Task: estimate the transition-state theory on r2SCAN+rVV10 result for the reaction C-H* + MoO2Cl2 → C-MoO2Cl* + HCl (ligand exchange on a hydrogen-ended surface) on diamond(111), with one H on each top C atom (0.88 nm² cell) (remark: not checked against measurements).
Answer: log10 of the rate constant of crossing the barrier in s⁻¹ (from the adsorbed state, 300 °C) -17.7 and log10 of the rate constant of crossing the barrier in s⁻¹ (from the adsorbed state, 400 °C) -13.1

Task: estimate the HSE06 on r2SCAN geometries result for an O atom (bonded to 1 In, 1 Ga and 2 Zn at 1.93 to 2.32 Å) in amorphous In-Ga-Zn oxide (In:Ga:Zn = 1:3:2) (defect-free, quenched sample 1) (remark: such values missed their lab check; a learned potential made the glass).
Answer: quadrupole coupling C_Q of ¹⁷O -4.50 MHz

Task: estimate the r2SCAN meta-GGA result for an O atom (bonded to 2 In and 2 Zn at 1.95 to 2.32 Å) in amorphous In-Zn oxide (In:Zn = 2:1) (defect-free, quenched sample 1) (remark: such values missed their lab check; a learned potential made the glass; the sign means little, as η is near 1).
Answer: quadrupole coupling C_Q of ¹⁷O 1.73 MHz and field-gradient asymmetry η 0.95

Q: What does RPBE//r2SCAN+rVV10 give for the reaction O-Hf(MeCp)2(OMe)* + H2O → O-Hf(MeCp)2(OH)* + MeOH (co-reactant's ligand exchange; following O-H* + Hf(MeCp)2Me(OMe) → O-Hf(MeCp)2(OMe)* + CH4; the grafted Hf is bonded to one O of the surface) on α-cristobalite SiO2(101) with 4.9 single silanols per nm² (1.63 nm² cell) (remark: r2SCAN+rVV10 missed its lab check on barriers; a higher saddle may lie on the way)?
A: The activation barrier (from the adsorbed state) is 1.65 eV, the transition-state energy (relative to the separated reactants) is 1.28 eV and the reverse barrier (from the adsorbed products) is 0.94 eV.

Task: estimate the r2SCAN+rVV10//rev-vdW-DF2 result for CHCHCHCHC adsorbed on the (010) surface of NiSi with mixed Ni/Si termination (lattice parameters b < a < c) (remark: the same calculation in rev-vdW-DF2 missed its lab check; the surface itself rearranges).
Answer: formation energy (against CH4(g) and H2(g)) 5.09 eV

Q: What does transition-state theory on optB88-vdW//r2SCAN+rVV10 give for the reaction O-H* + MoO2Cl2 → O-MoO2Cl* + HCl at a full inhibitor layer of bis(dimethylamino)dimethylsilane (bound by SiMe2(NMe2)2 + H* → SiC4H12N* + C2H7N; 2.0 per nm²) on amorphous TiO2 with 4.1 OH per nm² (1.46 nm² cell, gas at 10 Pa) (remark: not checked against measurements; one patch of a glass that a learned potential made; with estimated vibrations)?
A: The log10 of the net rate per site in s⁻¹, ignoring competing reactions (250 °C) is -0.1, the log10 of the net rate per site in s⁻¹, ignoring competing reactions (400 °C) is -0.1 and the log10 of the net rate per site in s⁻¹, ignoring competing reactions (550 °C) is 0.0.

Q: What does r2SCAN+rVV10//rev-vdW-DF2 give for the reaction 1/2 [RhCl(PF3)2]2(g) + 4/3 Al(CH3)3(g) → RhAl(s) + 1/3 AlCl3(g) + 2 PF3(g) + 4 CH3(g) (remark: this method missed its lab check, putting depositions too far uphill)?
A: The electronic reaction energy is 4.75 eV, the reaction free energy with each gas at 1 bar (200 °C) is 1.23 eV, the reaction free energy with each gas at 1 bar (300 °C) is 0.60 eV and the reaction free energy with each gas at 1 bar (400 °C) is -0.02 eV.

Task: estimate the transition-state theory on PBE0-D3(BJ) result for the gas-phase reaction TaBr5 + H2 → TaHBr4 + HBr (remark: not checked against measurements; the saddle lies below the separated products).
Answer: log10 of the rate per molecule in s⁻¹ under 100 Pa of the co-reactant (200 °C) -6.9, log10 of the rate per molecule in s⁻¹ under 100 Pa of the co-reactant (300 °C) -5.0 and log10 of the rate per molecule in s⁻¹ under 100 Pa of the co-reactant (400 °C) -3.7

Task: estimate the a collision-limit estimate on PBE0-D3(BJ) result for the gas-phase reaction GeMe3(dmp) → GeMe3 + dmp (dmp: 3-dimethylaminopropyl) (remark: not checked against measurements).
Answer: log10 of an upper bound on the high-pressure rate constant in s⁻¹ (200 °C) -13.9, log10 of an upper bound on the high-pressure rate constant in s⁻¹ (300 °C) -7.9 and log10 of an upper bound on the high-pressure rate constant in s⁻¹ (400 °C) -3.6

Q: What does HISS give for a water molecule taken up intact or as two OH groups by an amorphous oxide of indium, gallium and zinc in the atomic ratio 10:1:1 (at a site beside a void where it rests at charge 0 as two hydroxyls, with O bonded to In at 2.18 Å, In at 2.29 Å, In at 2.45 Å, and O bonded to Zn at 2.07 Å, In at 2.29 Å, In at 2.44 Å) (remark: a learned potential made the glass; not checked against measurements, and a related check on crystals missed; one site in one model; includes a lasting rearrangement of the glass)?
A: The energy as two hydroxyls less that as the whole molecule is -0.81 eV.

Task: estimate the ωB97X-D3(BJ) result for gaseous Si(O)HBr⁻ (doublet, anion of: bromohydridooxosilicon).
Answer: Hirshfeld spin population on the H atom 0.10 and Hirshfeld spin population on the Br atom 0.10

Task: estimate the r2SCAN-D4//ωB97X-D3(BJ) result for the gas-phase dissociative ionization e⁻ + TeBr4 → TeBr3⁺ + Br + 2 e⁻ (remark: not checked against measurements).
Answer: thermochemical threshold energy at 0 K 9.55 eV

Q: What does rev-vdW-DF2//r2SCAN+rVV10 give for the reaction [C4H10O3P]H* + MoO2Cl2 → [C4H10O3P]MoO2Cl* + HCl at a full inhibitor layer of butylphosphonic acid (bound by BuPO3H2 + OH* → PC4H10O3* + H2O; 4.5 per nm²) on hydroxylated monoclinic ZrO2(-111), with 4.5 bridging OH per nm² (1.33 nm² cell) (remark: not checked against measurements; a chelated product may be lower; the reference layer relaxed to a lower form; the separated products may be too high)?
A: The reaction energy (from the separated reactants to the separated products) is 0.36 eV.

Q: What does r2SCAN meta-GGA give for vacancy-assisted Cu migration in molybdenum mononitride (space group Pnma) (replacing molybdenum, paired with a molybdenum vacancy, with b < c < a) (remark: a structure wasn't relaxed in its final electronic state)?
A: The Bader charge of Cu (in the lowest state) is 0.75 e, the magnetic moment of Cu (in the lowest state) is 0.0 μB, the relaxation volume (in the lowest state) is -4.8 Å³ and the shortest Cu-N distance (in the lowest state) is 1.94 Å.

Task: estimate the rev-vdW-DF2//r2SCAN+rVV10 result for the etch step (*Ge)2(*GeCl)GeCl + NH3(g) → (*Ge)2(*GeCl)Ge(NH2) + HCl(g) (NH3 replacing Cl) on Ge(100)-(2×1):Cl with one Cl per dimer atom (in-plane cell area of 1.28 nm²) (remark: r2SCAN+rVV10 missed its lab check on barriers; the saddle may be that of another motion).
Answer: activation barrier (from the adsorbed state) 0.91 eV, transition-state energy (relative to the separated reactants) 0.45 eV, reverse barrier (from an intermediate) 0.09 eV and overall barrier (largest rise from any state to a later one, desorption included) 1.05 eV

Task: estimate the r2SCAN with a full core hole result for an O atom (of a hydroxyl; neighbours Ga at 1.93 Å (which has 4 O), Ga at 1.95 Å (5 O); H at 0.978 Å; 0.98 Å from the defect) at interstitial H (charge +1; as a hydroxyl; nearest metals Ga at 2.4 Å, Ga at 2.5 Å, Zn at 2.7 Å, Ga at 3.0 Å and Ga at 3.1 Å) in amorphous InGaZnO4 (1 eV broadening, energy scale calibrated to ZnO's measured peak) (remark: not checked against measurements; a learned potential made the glass).
Answer: peak cross-section of the O K-edge absorption (1st of 2 peaks) 1.75 Mb and peak cross-section of the O K-edge absorption (2nd of 2 peaks) 1.39 Mb

Q: What does HSE06 on r2SCAN geometries give for an O atom (bonded to 1 In, 1 Ga and 2 Zn at 1.85 to 2.19 Å) in amorphous InGaZnO_x (In/Ga/Zn molar ratio 2/1/2) (defect-free, melt-quenched sample 4) (remark: such values missed their lab check; a learned potential made the glass)?
A: The quadrupole coupling C_Q of ¹⁷O is 2.79 MHz.

Q: What does r2SCAN meta-GGA give for InAs (F-43m) with Te on 3.7% of the As sites (6.6×10²⁰ cm⁻³) (periodic array of neutral dopants, at the undoped r2SCAN+rVV10 lattice, no spin-orbit coupling) (remark: not checked against measurements; the sampled k-points may miss some valleys)?
A: The Fermi level above the conduction band edge is 1.320 eV.

Q: What does RPA on r2SCAN's orbitals give for an extra Cu atom in FSG dielectric (SiOF) (7% F) (net charge +1, mean of the cells) (remark: not checked against measurements; the glass is a bond-switching model; from 1 of 3 cells)?
A: The change from r2SCAN in the barrier to migrate 10 Å from its lowest site is -0.01 eV.

Task: estimate the r2SCAN meta-GGA result for the N_O substitutional defect in the TaN(001)/m-HfO2(001)/TaN(001) heterostructure (d = 2.1 Å from the electrode's outermost plane, interface 1, 2 Hf + 1 Ta coordination, 7.5×10¹³ cm^-2) (remark: one site in one model; includes a wider rearrangement of the stack; only its sign was checked against measurements).
Answer: shift of the electron barrier (positive if the effective work function rises) -0.29 eV

Task: estimate the r2SCAN+rVV10 result for tetragonal (P42/nmc) ZrO2 with Y on 6.25% of the cation sites, Gd on 6.25% of the cation sites and compensating vacancies on 3.12% of the O sites (stress-free, one quasi-random Zr28Y2Gd2O62 cell) (remark: not checked against measurements).
Answer: mean optical permittivity 4.96

Task: estimate the rev-vdW-DF2 result for adsorbed Al(Me-amd)I2 on Al3Sc(111) with Al/Sc termination (Me-amd: N,N'-dimethylacetamidinate) (remark: this method missed its lab check on binding energies; an adsorbate has partly split; some starts fell apart, so it may be short-lived).
Answer: harmonic free energy of adsorption at 10 Pa (200 °C) -0.52 eV, harmonic free energy of adsorption at 10 Pa (300 °C) -0.20 eV and harmonic free energy of adsorption at 10 Pa (400 °C) 0.11 eV

Q: What does DFT (PBEsol) give for 9R lithium (r2SCAN-optimized geometry)?
A: The ballistic conductance per area (across the (0001) plane) is 0.782 ×10¹⁵ S/m², the ballistic conductance per area (across the (10-10) plane) is 0.757 ×10¹⁵ S/m², the ballistic conductance per area (across the (11-20) plane) is 0.781 ×10¹⁵ S/m² and the ballistic conductance per area (across the (10-11) plane) is 0.757 ×10¹⁵ S/m².

Q: What does HSE06 (partly with r2SCAN force constants) + T-matrix and Boltzmann transport give for interstitial Cu in BN (space group F-43m) (charge +1, no free-carrier scattering) (remark: the same calculation in r2SCAN missed its lab check on dopants that give free carriers; the defect's scattering is probably a little low; may not be converged in the phonon mesh; from a small supercell, whose images affect the defect strongly)?
A: The threshold defect concentration (lowering the lattice thermal conductivity at 300 K by 10%) is 2.4e+18 cm⁻³ and the threshold defect concentration (lowering the lattice thermal conductivity at 300 K by 50%) is 3.2e+19 cm⁻³.

Task: estimate the r2SCAN+rVV10 result for zincblende Al0.67Sc0.33N containing substitutional Ti (4.17 at.%, cation basis) and C (4.17 at.%, anion basis) (fully relaxed, single Al30Sc16Ti2C2N46 SQS).
Answer: mean Bader charge of Al 2.48 e, mean Bader charge of Sc 1.87 e, mean Bader charge of Ti 1.91 e, mean Bader charge of N -2.24 e and mean Bader charge of C -2.55 e

Task: estimate the ωB97M-V//ωB97X-D3(BJ) result for gaseous LaBr2 (name: lanthanum dibromide) (remark: not checked against measurements).
Answer: adiabatic ionization energy 5.88 eV, vertical electron affinity 1.27 eV, adiabatic electron affinity 1.41 eV and anion vertical detachment energy 1.45 eV

Task: estimate the DD-r2SCAN result for a substitutional C impurity at the Al site (C_Al) in aluminum nitride (most stable configuration of each charge state) (remark: not checked against measurements).
Answer: transition level above valence band (+1/0) 4.32 eV, pressure coefficient of the transition level's height above the valence band (+1/0) 39 meV/GPa and pressure coefficient of the transition level's depth below the conduction band (+1/0) 5 meV/GPa

Q: What does HSE06 (relaxed in HSE06) give for interstitial N2 in a-InGaZnO with In:Ga:Zn = 4:1:1 (at a void-edge site hosting molecular N2 at q = 0, one N coordinated to In at 2.41 Å, the other not metal-coordinated, EF = EC, N2 gas reference) (remark: a learned potential made the glass; not checked against measurements; without dispersion; one site in one model)?
A: The formation energy (charge 0) is 1.06 eV.

Q: What does HSE06 ΔSCF on r2SCAN+rVV10 geometries give for a surface Al atom (bonded to 5 O; 0.7 Å below the adsorbate-free surface's top heavy atom) beside reacted AlMe3 (split into CH3Al (on O) and 2 × CH3 (on Al)) on bare (0001) surface of α-Al2O3 (adsorbed at an areal density of 0.73/nm²) (remark: its lab check passed, but had no case like this; its calibration, in a metal, may not carry over; other products may be lower)?
A: The core-level Al 2p3/2 binding energy (from the vacuum level of the adsorbate-free surface, calibrated to one measured line) is 78.60 eV.

Task: estimate the r2SCAN on r2SCAN+rVV10 geometries result for tetragonal BaTiO3 with N replacing O at the 180° domain wall on (100) (a and b locked to those of SrTiO3, defect with q = -1 at (0.5, 0.5, 0) (non-polar parent cell, fractional), A_wall = 65 Å² per defect, flat-wall switching path) (remark: not checked against measurements; uncorrected for its images' field, which can attract the wall).
Answer: barrier for the wall to step through the defect (easier direction) 0.278 eV, barrier for the wall to step through the defect (harder direction) 0.278 eV, highest overall climb for the wall to pass the defect (easier direction) 0.320 eV and highest overall climb for the wall to pass the defect (harder direction) 0.321 eV

Q: What does PBE0-D3(BJ) give for gaseous Ge(vinyl)Cl3?
A: The dipole moment is 2.94 D, the HOMO energy is -8.93 eV, the calculated HOMO-LUMO gap is 7.52 eV, the zero-point energy is 122.9 kJ/mol, the standard entropy at 298 K is 392 J/(mol K) and the harmonic wavenumber of the strongest infrared band is 436 cm-1.

Task: estimate the transition-state theory on rev-vdW-DF2//r2SCAN+rVV10 result for the reaction O-H* + HfCp(NMe2)3 → O-Hf(C5H5)(NMe2)2* + HNMe2 (HfCp(NMe2)3 = (cyclopentadienyl)tris(dimethylamido)hafnium) at a full inhibitor layer of iodoethane (bound by EtI → C2H5* + I*; 1.7 per nm²), less one molecule per cell, on a-HfO2 with a surface OH coverage of 6.7 per nm² (A = 1.19 nm², P = 10 Pa) (remark: not checked against measurements; one patch of a glass that a learned potential made; with estimated vibrations).
Answer: log10 of the net rate per site in s⁻¹, ignoring competing reactions (150 °C) 1.3, log10 of the net rate per site in s⁻¹, ignoring competing reactions (250 °C) -0.3 and log10 of the net rate per site in s⁻¹, ignoring competing reactions (350 °C) -1.4